Calculated properties

- CsRb2Au3SbAs (R3m): DFT-PBEsol (remark: doubtful) orientationally averaged electronic relative permittivity εr,∞ 8.585, static refractive index n(0) averaged over directions 2.930
- Be4SeO7 (R3): AK13 orientationally averaged electronic relative permittivity εr,∞ 3.811, static refractive index n(0) averaged over directions 1.952, optical anisotropy Δn (ne − no) -0.019